First-principles data

low quartz (silicon(IV) oxide), oxygen divacancy (V<sub>O</sub>–V<sub>O</sub>), charge +1, spin 1/2, about C1 symmetry, nucleus: O with 2 Si at 1.61 to 1.64 Å, 1.64 Å from the atom with the most spin, the higher in isotropic coupling's size of 2 such by r2SCAN on HSE06 geometries (remark: this charge is never the stable one; in a test radical the isotropic part was over 25% off the all-electron value) => ¹⁷O Fermi contact term -59.1 MHz, A<sub>dip</sub>(¹⁷O) (A∥ = A<sub>iso</sub> + 2A_dip) -7.64 MHz
anatase TiO2 [I41/amd], Cu on Ti's site, charge +2, spin 5/2, about Cs symmetry, nucleus: O with 3 Ti at 1.91 to 2.03 Å, 3.88 Å from the atom with the most spin, mean of 2 alike by r2SCAN on HSE06 geometries (remark: a lower, rearranged state exists; in a test radical the isotropic part was over 25% off the all-electron value) => ¹⁷O Fermi contact term -2.89 MHz, A<sub>dip</sub>(¹⁷O) (A∥ = A<sub>iso</sub> + 2A_dip) -1.97 MHz
bixbyite diindium trioxide, defect pair of a zinc dopant on an indium site and the hydrogen interstitial (Zn<sub>In</sub>–H<sub>i</sub>), charge +1, spin 1/2, on the In site with 6 O at a mean 2.19 Å, about C1 symmetry, nucleus: O with 3 In at 2.16 to 2.27 Å, with the most spin by r2SCAN on HSE06 geometries (remark: in a test radical the isotropic part was over 25% off the all-electron value) => ¹⁷O Fermi contact term -84.6 MHz, A<sub>dip</sub>(¹⁷O) (A∥ = A<sub>iso</sub> + 2A_dip) -104 MHz
indium gallium zinc oxide (InGaZnO<sub>4</sub>) [P2/m], defect pair of the zinc vacancy and the hydrogen interstitial (V<sub>Zn</sub>–H<sub>i</sub>), Ga and Zn ordered in rows, charge 0, spin 1/2, about C1 symmetry, nucleus: O with 1 Ga at 1.89 Å and 1 Zn at 2.00 Å, with the most spin by r2SCAN on HSE06 geometries (remark: this charge is never the stable one; in a test radical the isotropic part was over 25% off the all-electron value) => ¹⁷O Fermi contact term -94.9 MHz, A<sub>dip</sub>(¹⁷O) (A∥ = A<sub>iso</sub> + 2A_dip) -118 MHz
monoclinic hafnium(IV) oxide, hafnium vacancy (V<sub>Hf</sub>), charge +1, spin 1/2, about C1 symmetry, nucleus: O with 3 Hf at 2.10 to 2.22 Å and 1 O at 2.19 Å, with the most spin by DD-PBE0 on HSE06 geometries (remark: a lower, rearranged state exists; the state is in doubt) => ¹⁷O Fermi contact term -36.0 MHz, A<sub>dip</sub>(¹⁷O) (A∥ = A<sub>iso</sub> + 2A_dip) -104 MHz, nuclear quadrupole coupling constant of ¹⁷O -10.7 MHz, spin density integrated over the atom's Voronoi cell 0.661 electrons
beta-gallium sesquioxide [C2/m], gallium self-interstitial (Ga<sub>i</sub>), charge +2, spin 1/2, about Cs symmetry, nucleus: O with 3 Ga at 1.82 to 1.84 Å, 1.82 Å from the atom with the most spin by HSE06 (remark: this charge is never the stable one) => ¹⁷O Fermi contact term -86.6 MHz, A<sub>dip</sub>(¹⁷O) (A∥ = A<sub>iso</sub> + 2A_dip) -7.96 MHz, nuclear quadrupole coupling constant of ¹⁷O 6.14 MHz, EFG asymmetry (V<sub>xx</sub> − V<sub>yy</sub>)/V<sub>zz</sub> 0.02, spin density integrated over the atom's Voronoi cell 0.057 electrons, s contribution to the site's PAW-sphere spin magnetisation 0.010 electrons
α-aluminum(III) oxide [R-3c], defect pair of an oxygen self-interstitial and an oxygen self-interstitial (O<sub>i</sub>–O<sub>i</sub>), charge +2, spin 1, about C1 symmetry, nucleus: O with 1 O at 1.38 Å and 2 Al at 1.83 to 1.87 Å, 3.19 Å from the atom with the most spin by r2SCAN on HSE06 geometries (remark: in a test radical the isotropic part was over 25% off the all-electron value) => ¹⁷O Fermi contact term -4.57 MHz, A<sub>dip</sub>(¹⁷O) (A∥ = A<sub>iso</sub> + 2A_dip) -8.62 MHz
m-zirconium(IV) oxide, copper dopant on a zirconium site (Cu<sub>Zr</sub>), charge 0, spin 1/2, about C1 symmetry, nucleus: O with 1 Cu at 1.86 Å and 2 Zr at 2.14 to 2.20 Å, 2.77 Å from the atom with the most spin by HSE06 => ¹⁷O Fermi contact term -6.94 MHz, A<sub>dip</sub>(¹⁷O) (A∥ = A<sub>iso</sub> + 2A_dip) -4.68 MHz, nuclear quadrupole coupling constant of ¹⁷O -7.14 MHz, EFG asymmetry (V<sub>xx</sub> − V<sub>yy</sub>)/V<sub>zz</sub> 0.44, spin density integrated over the atom's Voronoi cell 0.027 electrons, s contribution to the site's PAW-sphere spin magnetisation 0.001 electrons
rock-salt magnesium monoxide, defect pair of a nitrogen dopant on an oxygen site and the magnesium vacancy (N<sub>O</sub>–V<sub>Mg</sub>), charge -2, spin 1/2, about C4v symmetry, nucleus: O with 5 Mg at 1.97 to 2.05 Å, 3.11 Å from the atom with the most spin, mean of 4 alike by PBEsol on HSE06 geometries => ¹⁷O Fermi contact term -3.04 MHz, A<sub>dip</sub>(¹⁷O) (A∥ = A<sub>iso</sub> + 2A_dip) -3.09 MHz, nuclear quadrupole coupling constant of ¹⁷O 1.30 MHz, spin density integrated over the atom's Voronoi cell 0.018 electrons
rutile SnO2 [P42/mnm], C on O's site, charge -1, spin 1/2, about C2v symmetry, nucleus: O with 3 Sn at 1.99 to 2.12 Å, 2.72 Å from the atom with the most spin by PBEsol on HSE06 geometries => ¹⁷O Fermi contact term 6.91 MHz, A<sub>dip</sub>(¹⁷O) (A∥ = A<sub>iso</sub> + 2A_dip) -1.89 MHz, nuclear quadrupole coupling constant of ¹⁷O 5.67 MHz, spin density integrated over the atom's Voronoi cell 0.006 electrons
4H-carborundum, defect pair of an oxygen dopant on a carbon site and the silicon vacancy (O<sub>C</sub>–V<sub>Si</sub>), 4H polytype, charge +1, spin 3/2, on the hexagonal site of C and the quasi-cubic site of Si, about Cs symmetry, nucleus: O with 3 Si at 1.84 Å, part of the defect, 3.52 Å from the atom with the most spin by PBEsol on HSE06 geometries (remark: a state with opposed spins is lower; not HSE06's ground state) => ¹⁷O Fermi contact term -0.64 MHz, A<sub>dip</sub>(¹⁷O) (A∥ = A<sub>iso</sub> + 2A_dip) -0.86 MHz, nuclear quadrupole coupling constant of ¹⁷O 6.07 MHz, spin density integrated over the atom's Voronoi cell 0.024 electrons
hafnium(IV) silicate (HfSiO<sub>4</sub>) [I4<sub>1</sub>/amd], oxygen–silicon divacancy (V<sub>O</sub>–V<sub>Si</sub>), charge -1, spin 1/2, about C1 symmetry, nucleus: O with 2 Hf at 1.92 to 1.99 Å, 2.58 Å from the atom with the most spin by r2SCAN on HSE06 geometries (remark: this charge is never the stable one; in a test radical the isotropic part was over 25% off the all-electron value) => ¹⁷O Fermi contact term -13.1 MHz, A<sub>dip</sub>(¹⁷O) (A∥ = A<sub>iso</sub> + 2A_dip) -5.55 MHz
β-trisilicon tetranitride, defect pair of an oxygen dopant on a nitrogen site and the nitrogen vacancy (O<sub>N</sub>–V<sub>N</sub>), charge -1, spin 1/2, on the N site with 3 Si at a mean 1.73 Å and the N site with 3 Si at a mean 1.74 Å, about Cs symmetry, nucleus: O with 2 Si at 1.64 to 1.65 Å, part of the defect, 2.77 Å from the atom with the most spin by DD-PBE0 on HSE06 geometries => ¹⁷O Fermi contact term -23.2 MHz, A<sub>dip</sub>(¹⁷O) (A∥ = A<sub>iso</sub> + 2A_dip) -2.07 MHz, nuclear quadrupole coupling constant of ¹⁷O -5.42 MHz, spin density integrated over the atom's Voronoi cell 0.028 electrons
ordered Hf<sub>0.5</sub>Zr<sub>0.5</sub>O<sub>2</sub> [Pc], lanthanum dopant on a hafnium site (La<sub>Hf</sub>), polar orthorhombic phase, Hf and Zr in alternate (001) planes, charge +2, spin 3/2, about C1 symmetry, nucleus: O with 1 O at 2.08 Å, 1 Hf at 2.11 Å, 1 Zr at 2.11 Å and 1 La at 2.32 Å, 5.2 Å from the atom with the most spin by HSE06 (remark: a lower, rearranged state exists; the defect's images may have set the spin's place) => ¹⁷O Fermi contact term -19.9 MHz, A<sub>dip</sub>(¹⁷O) (A∥ = A<sub>iso</sub> + 2A_dip) -28.7 MHz, nuclear quadrupole coupling constant of ¹⁷O -8.95 MHz, EFG asymmetry (V<sub>xx</sub> − V<sub>yy</sub>)/V<sub>zz</sub> 0.36, spin density integrated over the atom's Voronoi cell 0.527 electrons, s contribution to the site's PAW-sphere spin magnetisation 0.011 electrons